| compound | space group | theory | result |
|---|---|---|---|
| GeOSe | Cc | r²SCAN shifted to the HSE06 gap | long-wavelength index of refraction 2.16; electronic contribution to the dielectric constant 4.68; optical constant n at 589 nm 2.27; birefringence Δn at long wavelengths 0.350; Δn(589 nm) 0.403; Vd 14 |
| MnSnSe4 | C2/m | r²SCAN+rVV10 | E_form -0.52 eV/atom |